ZrPtPd₂(001) surface in Cmcm (9.2 Å slab) was studied in DFT-PBEsol, where its vacuum work function equals 5.00 eV. A tantalum dopant on a titanium site (Ta_{Ti}) (site 3 of 5) in Ti₅Pd₂NiSi₈ in Pm (10% Ta doping) was studied in DFT-PBEsol, where its average DOS within approximately ±0.4 eV of the Fermi level equals 0.473 states/eV per atom. Neutral gallium on the scandium site (Ga_{Sc}) (14-fold site) in Sc₃Rh₄Ga in R3̄m (32-site supercell) was studied in DFT-PBEsol, where its average DOS within approximately ±0.4 eV of the Fermi level equals 0.358 states/eV per atom. Within DFT (LDA), a neutral indium-site vacancy (V_{In}) (site 3 of 4) in CaLa₂In₉ in P4/mmm (24-atom cell, chemical potentials of the pure elements) (remark: doubtful: it includes the strain energy of another functional's geometry) is found to have a formation enthalpy of 1.40 eV. Mg₄Zr₅(100) surface in I4/mmm (4.7 Å slab) was studied in DFT-r2SCAN, where its mean nearest-neighbour (NN) spacing equals 2.982 Å, its film thickness (nucleus to nucleus) equals 2.966 Å and its minimum atomic pair distance r_min equals 2.906 Å. Within mBJ, a zirconium dopant on a tellurium site (Zr_{Te}) in beta-tellurium(VI) oxide (sublattice concentration 1/8) is found to have a total magnetization of the cell of 2 μ_B and a largest single-site spin moment (m_max) of 0.242 μ_B. Within DFT-PBEsol, the (001) surface of CaRuO3 in Pnma (10.6 Å film) (remark: doubtful) is found to have a γ_surf of 1.35 J/m2. Pb₅TeSe₄ in P1̄ was studied in DFT-PBEsol, where its volume equals 29.3 Å³ per atom.